## Tl$_{4}$HF$_{3}$, 2D sheet
MS2 results
energy of formation: -1.01 eV/atom

## InSb$_{3}$Se$_{4}$S$_{2}$, 2D sheet
HSE06 hybrid DFT results
theoretical band gap: 1.15 eV

## (010)-oriented CsInSe$_{3}$ surface [P2$_{1}$/c], 11.8 Å thin film
DFT (PBEsol) results
ionization energy: 4.71 eV

## InGaAlN$_{3}$ [P3m1], Pb$_{Al}$ defect (site 1 of 2), 1 out of 6
PBEsol0 results
theoretical widest gap near the Fermi level: 1.034 eV
theoretical gap between filled and empty levels: 0.000 eV

## RbC8 [P6/mmm], (10-10) surface, 8.6 Å film
DFT (PBE) results
theoretical band gap: 0.00 eV
experiment: bulk RbC8 (phase not stated): band gap = 0 eV (a metal, no gap)

## (001)-oriented scheelite-type ZrGeO$_{4}$ surface, 7.9 Å thin film
DFT (PBE) results
remark: doubtful: it includes the strain energy of another functional's geometry
surface energy: 0.93 J/m2

## (11$\bar{2}$0)-oriented Si$_{2}$GeSn surface [P3m1], 6.2 Å film with H-terminated surfaces
r2SCAN meta-GGA results
theoretical band gap: 2.24 eV

## (100) Cd₃SSeTe surface [Imm2], 8.9 Å thick
r2SCAN meta-GGA results
theoretical band gap: 1.52 eV

## zinc-blende InSb [F-43m], (110) surface, 18.8 Å film
HSE03 results
electron affinity: 4.13 eV
experiment: electron affinity = 4.59 eV (single crystal, (110) face, photoelectric threshold minus gap)

## CdTeMoO$_{6}$ [P$\bar{4}$2$_{1}$m], 2D sheet, 2 layers thick
rVV10 results
ionization energy: 8.14 eV

## (11$\bar{2}$0)-oriented Y$_{2}$C electride surface [R$\bar{3}$m], 3.6 Å thin film
DFT (PBE) results
density of states within about 0.2 eV of the Fermi level: 0.948 states/eV per atom

## Ir₂ZnB₂ [I4/mmm], Al substituting for Zn, 1 of 5 replaced
DFT (PBEsol) results
lattice constant a: 2.974 Å
lattice constant c: 12.49 Å
mean distance from the doped site to its 12 nearest neighbours: 2.739 Å
change in volume per atom: 0.301 %

## Ge$_{2}$PBr, I$_{Br}$ defect in a sheet, 1 out of 8
r2SCAN meta-GGA results
remark: doubtful: it includes the strain energy of another functional's geometry
substitution energy: 0.41 eV

## WGeSi [Cmcm]
DFT (PBE) results
density of states within about 0.2 eV of the Fermi level: 0.179 states/eV per atom
shear modulus (Hill average): 159.2 GPa
Young's modulus (Hill average): 375.3 GPa
Poisson's ratio (Hill average): 0.179
longitudinal speed of sound in a polycrystal: 6.133 km/s
transverse speed of sound in a polycrystal: 3.835 km/s

## NaAlSi [P4/nmm], Ga$_{Al}$ defect, 1-in-8 doping, with +0.75% equibiaxial strain parallel to (001)
DFT (PBEsol) results
density of states within about 0.4 eV of the Fermi level: 0.165 states/eV per atom

## (11$\bar{2}$0)-oriented wurtzite ZnS surface, 7.7 Å thin film
vdW-DF2 results
theoretical smallest direct gap: 2.402 eV
experiment: bulk ZnS (2H, P63mc): band gap = 3.91 eV (2 K, gap at Gamma)

## (010)-oriented beta-AuSe surface, 3.7 Å thin film
DFT (PBEsol) results
work function: 4.39 eV

## WTiC2 [R-3m], (11-20) surface, 6.1 Å film
DFT (PBEsol) results
work function: 4.28 eV

## Ga4As3N [P-43m]
PET-OMAD-S (machine-learned potential) results
volume: 19.4 Å³/atom

## GeSiN2O [Cm], Cl substituting for O (next to 2 Ge), 1 in 6
SevenNet-l3i5 (machine-learned potential) results
substitution energy: 2.71 eV

## (010)-oriented Ge$_{2}$N$_{2}$O surface [Cmc2$_{1}$], 11.7 Å thin film
RPBE results
theoretical band gap: 1.72 eV

## SnBiSbTe$_{4}$, 2D sheet
DFT (PBEsol) results
energy of formation: -0.17 eV/atom

## 4H-Cu [P63/mmc]
DFT (PBEsol) results
density of states within about 0.2 eV of the Fermi level: 0.315 states/eV per atom
mean Fermi velocity: 10.14 10⁵ m/s

## In$_{2}$S$_{3}$ [Cm]
DFT (PBEsol) results
remark: doubtful
static permittivity: 13.2
experiment: In2S3 (I41/amd): static permittivity = 13.5